SiC<sub>2</sub>N<sub>2</sub>O<sub>6</sub>F<sub>6</sub> (P-3m1) | BSE on r2SCAN | linear dichroism in N K-edge XAS: 25.92 Mb | BSE core-exciton binding energy of the first N K-edge peak: 8.3 eV
BNSO<sub>5</sub>F<sub>2</sub> (P1) | BSE on r2SCAN | linear dichroism in N K-edge XAS: 25.45 Mb | BSE core-exciton binding energy of the first N K-edge peak: 7.3 eV
nitrosyl fluoroborate (Pnma) | BSE on r2SCAN | linear dichroism in N K-edge XAS: 21.49 Mb | BSE core-exciton binding energy of the first N K-edge peak: 8.5 eV
(NO)(CO2)(BF4) (Cm) | BSE on r2SCAN | linear dichroism in N K-edge XAS: 25.95 Mb | BSE core-exciton binding energy of the first N K-edge peak: 8.5 eV